formula & space group & system & functional & remark & result \\
\hline
Ni$_{2}$AuSn & Fm$\bar{3}$m, cubic & - & MACE-MPA-0 (machine-learned potential) & without LO-TO splitting & highest zone-center phonon frequency 162 cm-1 \\
Sc$_{3}$Te$_{2}$Se & P$\bar{3}$m1, trigonal & -3% uniaxial strain along [0001] & HSE06 & without LO-TO splitting & highest zone-center phonon frequency 246 cm-1 \\
Sb$_{2}$Ga$_{2}$S$_{5}$Se & C2, monoclinic & - & r2SCAN & doubtful & hole mass (harmonic mean over directions) 1.120 m_e \\
LaPdP & P$\bar{6}$m2, hexagonal & - & HSE03+SOC & - & calculated band gap 0.00 eV \\